First-principles data

Calculations on TlPbPSe4 [Pna21] with hybrid DFT (HSE06) yield a computed band gap of 1.82 eV.
Calculations on SrAgAl3 [I4mm] with DFT (r2SCAN) yield a volume of 21.8 Å3/atom.